Computed values

1. Fr2HgTe2 (C2/m): r2SCAN+rVV10 distance to the convex hull 1 meV per atom, ρ 6.17 g/cm3, energy of formation including the spin-orbit interaction -0.861 eV atom⁻¹